ZnSn2PbSe2S2 in Cm, no. 8
functional: GGA-PBEsol
formation energy from the elements: -0.5 eV/atom

perovskite potassium trifluoromagnesate, strained +1.12% in shear between [001] and [110]
functional: r²SCAN
average nearest-neighbor distance ⟨dNN⟩: 2.148 Å
distance from magnesium to the closest atom in its first coordination shell: 1.985 Å
longest Mg bond length in the first coordination shell: 1.985 Å

ordered Zr1.5Ti0.5BiSb in P3m1, no. 156
functional: LDA
formation energy from the elements: -0.5 eV/atom

niobium diboride (NbB2) in R-3m, no. 166
functional: r²SCAN
cell volume per atom: 11 Å3/atom